First-principles data

Task: estimate the DFT (r2SCAN) result for Ba24Sc23SbO60 (Pm, #6).
Answer: ΔEf -3.37 eV/atom

Task: estimate the r2SCAN+rVV10 result for a (01-18)-oriented CdAlBiTe surface (R3m, #160).
Answer: surface energy 0.48 J m⁻²

Task: estimate the DFT (r2SCAN) result for Al2SnO5 (Cmcm).
Answer: average electron effective mass 0.41 m_e

Q: What does r2SCAN+rVV10 give for a (011)-oriented AgAsSe surface (Pnma, #62)?
A: The surface energy is 0.42 J m⁻².

Q: What does G₀W₀@r2SCAN give for ScAlO3 perovskite?
A: The calculated smallest direct gap from G0W0 with spin-orbit coupling is 7.85 eV and the calculated Eg,dir − Eg (G0W0+SOC) is 0.15 eV.

Task: estimate the DFT (r2SCAN) result for a (110)-oriented BaAl4Sb2O12 surface (I4/m, #87).
Answer: ionization energy 5.96 eV

Task: estimate the scattering in proportion to the density of states in r2SCAN with spin-orbit coupling result for Sr3Ga2As4 (C2/c, #15) (temperature: 300, doping: 20).
Answer: Seebeck coefficient α with DOS-proportional scattering at an n-type carrier density of 10²⁰ cm⁻³ and 300 K -27 μV/K and S (p = 10²⁰ cm⁻³, T = 300 K, τ⁻¹ ∝ DOS) 18 μV/K

Q: What does r2SCAN+rVV10 give for La11Rh4In9 (Cmmm, #65)?
A: The surface energy of the most stable facet and termination is 0.90 J m⁻² and the Φ (lowest-energy face, lowest-energy termination) is 2.92 eV.